DFT results

HfSi2N4 in P21; r2SCAN; theoretical energy band gap 3.24 eV
orthorhombic Bi2UO6 in Immm, No. 71; HSE06; theoretical energy band gap 2.26 eV
In2W2O7 in C2/c; HSE06; theoretical energy band gap 1.85 eV
triclinic CsTlFe2O4 in P1, No. 1; HSE06; theoretical energy band gap 3.39 eV
Mo4Ir5Ge in P1; r2SCAN; theoretical energy band gap 0.00 eV
monoclinic Ba2SiTe4 in P21/m, No. 11; HSE06; theoretical energy band gap 1.85 eV
monoclinic ReN2 in C2/m, No. 12; HSE06; theoretical energy band gap 0.00 eV
TiTa2ON4 in Pmma; r2SCANh; theoretical energy band gap 2.00 eV